First-principles data

- RhNiCu6 [P4/mmm], Ag dopant on a Cu site (next to 8 Cu and 4 Rh), 1-in-24 replacement: TM density of states within about 0.4 eV of the Fermi level 0.786 states/eV per atom
- AuCu5Sn4 [P1]: DFT-PBEsol density of states within about 0.4 eV of the Fermi level 0.318 states/eV per atom
- TiWCo4 [P-6m2], vanadium dopant on a Ti site, 1-in-6 replacement: DFT-PBEsol density of states within about 0.4 eV of the Fermi level 1.466 states/eV per atom, spin polarisation near the Fermi level -3.51 %, net spin moment of the cell 7.676 μB, largest spin moment on one atom 0.501 μB
- AgCu5P [P4/mmm], neutral vacancy on the Cu sublattice (12-fold site), supercell size: 28 atoms: DFT-PBEsol density of states within about 0.4 eV of the Fermi level 0.370 states/eV per atom
- V4Rh4Co [I4/mmm], Au dopant on a Rh site, 1-in-12 replacement: SG4 density of states within about 0.4 eV of the Fermi level 1.118 states/eV per atom
- CaZr3N4 [P63/mmc], Hf substituting for Zr (site 2 of 2), 1 in 18: DFT-PBEsol density of states within about 0.4 eV of the Fermi level 0.249 states/eV per atom
- Pd13In3 [Amm2], Ga dopant on an In site (next to 1 In and 11 Pd), 1-in-6 replacement: DFT-PBEsol density of states within about 0.4 eV of the Fermi level 0.858 states/eV per atom
- Sc4SbTe3 [Cmmm]: vdW-DF-C09 density of states within about 0.4 eV of the Fermi level 0.694 states/eV per atom
- MgPd2Ga [Fm-3m], neutral vacancy on the Ga sublattice, supercell size: 32 atoms: WC density of states within about 0.4 eV of the Fermi level 0.421 states/eV per atom
- Ag3AsSe4 [P-43m]: r2SCAN+SOC density of states within about 0.4 eV of the Fermi level 0.379 states/eV per atom
- Bi2Sn3As6 [Cm], vanadium dopant on a Sn site (site 3 of 3), 1-in-9 replacement: SOGGA density of states within about 0.4 eV of the Fermi level 0.423 states/eV per atom, spin polarisation near the Fermi level 23.88 %, net spin moment of the cell 2.543 μB, largest spin moment on one atom 2.139 μB
- rock-salt manganese mononitride [Fm-3m], Pb dopant on a Mn site, 1-in-16 replacement: DFT (r2SCAN) (remark: not the ground state) density of states within about 0.4 eV of the Fermi level 0.385 states/eV per atom, spin polarisation near the Fermi level 36.47 %, largest spin moment on one atom 3.606 μB
- AgCu2Al2 [P4/mbm], neutral Al on the Ag site, supercell size: 40 atoms: BLYP density of states within about 0.4 eV of the Fermi level 0.289 states/eV per atom
- V5RuGa2 [P-4m2], Fe dopant on a vanadium site (site 1 of 2), 1-in-20 replacement: r2SCAN+rVV10 density of states within about 0.4 eV of the Fermi level 0.829 states/eV per atom
- TaMoS3Te [Pm], N dopant on a S site (site 1 of 6), 1-in-12 replacement: optB88-vdW density of states within about 0.4 eV of the Fermi level 0.424 states/eV per atom
- TaMoS3Se [R3m]: rVV10 density of states within about 0.4 eV of the Fermi level 0.391 states/eV per atom
- Ca4Bi2Sb [I-42d], neutral vacancy on the Bi sublattice, supercell size: 28 atoms: DFT-PBEsol density of states within about 0.4 eV of the Fermi level 0.369 states/eV per atom
- Ca2Pd4AlGe3 [P-4m2], In dopant on an Al site, 1-in-4 replacement: DFT (r2SCAN) density of states within about 0.4 eV of the Fermi level 0.484 states/eV per atom
- La3Cu [Pnma], Co dopant on a Cu site, doped with 25% cobalt: DFT-PBEsol density of states within about 0.4 eV of the Fermi level 1.261 states/eV per atom
- AlB3P2As2 [P3m1]: TPSS density of states within about 0.4 eV of the Fermi level 0.147 states/eV per atom
- MnFe2Co3Ni6 [P2/m], neutral Fe on the Co site (next to 2 Co, 2 Fe, 2 Mn and 6 Ni), supercell size: 24 atoms: DFT-PBEsol density of states within about 0.4 eV of the Fermi level 1.056 states/eV per atom, spin polarisation near the Fermi level -10.01 %, net spin moment of the cell 32.16 μB, largest spin moment on one atom 2.748 μB
- Y2BiO2 [I4/mmm], Cd dopant on an Y site, doped with 25% cadmium: WC density of states within about 0.4 eV of the Fermi level 0.237 states/eV per atom
- La6Pd9Au3Si2Sb10 [P2], far pair: optB88-vdW density of states within about 0.4 eV of the Fermi level 0.378 states/eV per atom
- Zr6C3N2 [C2/m], neutral vacancy on the C sublattice (site 1 of 2), supercell size: 33 atoms: OFR2 density of states within about 0.4 eV of the Fermi level 0.376 states/eV per atom
- Hf2V3Rh [R-3m], Sc dopant on a Hf site, 1-in-8 replacement: hybrid DFT (HSE06) (remark: doubtful: the average over energy may be far from the value at the Fermi level itself, and can even change the other way) density of states within about 0.4 eV of the Fermi level 0.563 states/eV per atom
- ordered Ta0.5Nb0.5Mo [P4/mmm], W dopant on a Mo site, doped with 12.5% tungsten: DFT-PBEsol density of states within about 0.4 eV of the Fermi level 0.718 states/eV per atom
- InCr4CoSe8 [I-4m2], Br dopant on a Se site (next to 3 Cr and 1 In), 1-in-16 replacement: hybrid DFT (HSE06) density of states within about 0.4 eV of the Fermi level 0.107 states/eV per atom, spin polarisation near the Fermi level 92.43 %, net spin moment of the cell 20.97 μB, largest spin moment on one atom 3.670 μB
- Ru6RhAl7 [P4/mmm], Ni dopant on a Ru site (site 3 of 3), doped with 16.7% nickel: optPBE-vdW density of states within about 0.4 eV of the Fermi level 0.633 states/eV per atom
- FeIr4Al3 [P4/mmm], neutral vacancy on the Al sublattice (site 3 of 3), supercell size: 32 atoms: DFT (r2SCAN) density of states within about 0.4 eV of the Fermi level 0.170 states/eV per atom, spin polarisation near the Fermi level 22.81 %, net spin moment of the cell 17.8 μB, largest spin moment on one atom 3.474 μB
- zeta phase FeZn13: r2SCAN+rVV10 density of states within about 0.4 eV of the Fermi level 0.270 states/eV per atom
- YSi3 [I4/mmm], vanadium dopant on an Y site (site 2 of 2), 1-in-8 replacement: hybrid DFT (HSE06) density of states within about 0.4 eV of the Fermi level 0.306 states/eV per atom, spin polarisation near the Fermi level 6.24 %, largest spin moment on one atom 2.674 μB
- Cu3SbTe4 [I-42m], neutral Cu on the Sb site, supercell size: 40 atoms: r2SCAN+SOC density of states within about 0.4 eV of the Fermi level 0.432 states/eV per atom